First-principles data

crystal  symmetry  case  theory  result
Cu2TeS2  C2/m  (110) surface  r²SCAN+rVV10  surface energy σ 0.20 J/m2
InLuO₃  P6₃cm  -  HSE  computed direct band gap 3.56 eV; computed E_gap with SO coupling 3.33 eV
H₇Mg₃Re  P6₃/mmc  -  r²SCAN  electronic contribution to the dielectric constant from r2SCAN 4.54
MoCr3  Cmcm  -  r²SCAN  crystal density 7.76 g cm⁻³; energy relative to competing phases 105 meV per atom; cohesive energy Ec 3.92 eV/atom; D(EF) 0.22 per eV per atom